DFT results

Calculations on trigonal As2Br6Cl3K3 (space group P-3m1) with r²SCAN+rVV10 yield a heat of formation of -1.3 eV per atom.
With r2SCAN meta-GGA, we obtain for monoclinic IrRuV2 (space group P2_1/m) a heat of formation of -0.5 eV per atom.